First-principles data

When NbMo2Al12 (Cm) is calculated with SevenNet-l3i5 (machine-learned potential), the shear sound speed (polycrystalline) is 3.051 km/s and the Θ$_D$ (elastic) is 401.6 K.

When orthorhombic RuCo$_2$Ti$_3$Si$_3$ (Amm2) is calculated with SevenNet-0 (machine-learned potential) (remark: doubtful: the cell and its end members may not have kept one structure), the mixing enthalpy with respect to P$\bar{6}$2m TiCoSi and P$\bar{6}$2m TiRuSi is 5.610 meV/atom.

When a 2D sheet of monoclinic V$_2$MgCl$_6$ (C2/m) (2 layers) is calculated with HSE06+D3(BJ) (remark: not the ground state), the conduction-band effective mass is 0.88 mₑ.

When neutral interstitial N in orthorhombic InCa$_3$N$_3$ (Cmcm) (28-atom cell) is calculated with B1WC, the computed widest band gap in the vicinity of the Fermi level is 0.716 eV, the computed HOMO-LUMO energy gap ΔE$_{HL}$ is 0.716 eV and the total spin magnetic moment of the cell is 1 μ_B.

When Al at the Sc position in B1 ScSe (1 in 16) is calculated with DFT-PBEsol (remark: doubtful), the energy of substitution is 2.3 eV.

When a neutral Mg vacancy in MgY3C (Pm-3m) (40-atom cell, from the pure elements) is calculated with OFR2 (remark: doubtful: it includes the strain energy of another functional's geometry), the ΔE$_f$ is 1.6 eV.

When a neutral missing Zr atom in trigonal TiZr$_2$S$_6$ (P$\bar{3}$m1) (36-atom cell, from the pure elements) is calculated with PET-OMat-S (machine-learned potential) (remark: doubtful: it includes the strain energy of another functional's geometry), the ΔE$_f$ is 8.9 eV.

When a (010)-oriented film of AuAsTe (about 8 Å thick (on the ordered crystal's own axes)) is calculated with DFT (LDA), the N(E) within ~0.2 eV of E$_F$ is 0.346 states/eV per atom.